Calculated properties

Task: estimate the PBEsol result for hexagonal ZrSiC$_2$ (P6$_3$mc, no. 186).
Answer: second-order elastic constant C$_{13}$ 125.3 GPa, second-order elastic constant C$_{33}$ 251.5 GPa, second-order elastic constant C$_{44}$ 18.08 GPa, ν$_{VRH}$ 0.376, longitudinal wave speed c$_L$ in a polycrystal 7.070 km s⁻¹ and polycrystalline shear wave velocity 3.153 km s⁻¹

Task: estimate the r2SCAN+rVV10 result for monoclinic ZnWS$_4$ (zinc tungsten sulfide) (C2/c, no. 15).
Answer: G$_{Hill}$ 11.98 GPa, isotropic Young's modulus in the Voigt–Reuss–Hill (VRH) scheme 32.15 GPa and ν$_{VRH}$ 0.342

Task: estimate the r2SCAN result for CsSnP (R3m) (remark: doubtful).
Answer: CBM effective mass 0.32 m_e

Q: What does evGW0@r2SCAN give for cubic ScAuGe (scandium gold germanide) (F-43m, no. 216) (-0.8% strain applied along the [111] axis)?
A: The calculated direct gap E$_g$,dir is 0.985 eV.